{"compound": "Ru2RhPt (1 1 0)", "space_group": "P4mm", "system": "thickness t = 5.7 Å", "method": "r2SCAN", "surface energy [J/m²]": 2.79}